DFT results

- MgP4Rh6 (P-6m2, #187), r2SCAN-optimized geometry: r2SCAN + Boltzmann transport with a constant relaxation time (remark: this method missed its lab check on Hall coefficients for a constant mean free path; the mean Hall coefficient's sign depends on the scattering that is assumed) ordinary Hall coefficient R0 at 295 K in a weak field parallel to a (negative for electron-like carriers) -4.06 ×10⁻¹⁰ m³/C, 295 K low-field ordinary Hall coefficient (B along c, electrons negative, holes positive) 1.15 ×10⁻¹⁰ m³/C, directionally averaged low-field Hall coefficient R0 at T = 295 K -2.32 ×10⁻¹⁰ m³/C
- OTi6 (P-31m, #162): r2SCAN + Boltzmann transport with electron-phonon scattering (remark: this method missed its lab check on Hall coefficients for a constant mean free path; so anisotropic that a polycrystal's value can lie far from the mean) ordinary Hall coefficient R0 at 295 K in a weak field parallel to a (negative for electron-like carriers) -1.70 ×10⁻¹⁰ m³/C, 295 K low-field ordinary Hall coefficient (B along c, electrons negative, holes positive) 0.527 ×10⁻¹⁰ m³/C, directionally averaged low-field Hall coefficient R0 at T = 295 K -0.957 ×10⁻¹⁰ m³/C, phonon-limited μH at 295 K (from directional averages) 1.5 cm²/Vs
- Hf9Ni11 (I4/m, #87), r2SCAN-optimized geometry: r2SCAN + Boltzmann transport with a constant relaxation time (remark: this method missed its lab check on Hall coefficients for a constant mean free path) ordinary Hall coefficient R0 at 295 K in a weak field parallel to a (negative for electron-like carriers) 1.69 ×10⁻¹⁰ m³/C, 295 K low-field ordinary Hall coefficient (B along c, electrons negative, holes positive) 9.39 ×10⁻¹⁰ m³/C, directionally averaged low-field Hall coefficient R0 at T = 295 K 4.25 ×10⁻¹⁰ m³/C
- ordered Mg0.625Hg0.375 (P63/mcm, #193), r2SCAN-optimized geometry: r2SCAN + Boltzmann transport with a constant mean free path (remark: this method missed its lab check) ordinary Hall coefficient R0 at 295 K in a weak field parallel to a (negative for electron-like carriers) 4.77 ×10⁻¹⁰ m³/C, 295 K low-field ordinary Hall coefficient (B along c, electrons negative, holes positive) 3.99 ×10⁻¹⁰ m³/C, directionally averaged low-field Hall coefficient R0 at T = 295 K 4.51 ×10⁻¹⁰ m³/C